Simulation summary

rhombohedral RbSrCaO6I in R3, #146
functional: SevenNet-l3i5 (machine-learned potential)
formation energy: -1.73 eV atom⁻¹

rhombohedral ordered Ga0.8Al0.2N in R3m, #160
functional: rMS-RPBEl
remark: doubtful: it includes the strain energy of another functional's geometry
formation energy: -0.53 eV atom⁻¹